Calculated properties

With DD-RSH-CAM, we obtain for Ba2SrI6 (space group No. 189) ([11-20] axis strained uniaxially by +1.6%) a calculated E_gap of 4.45 eV.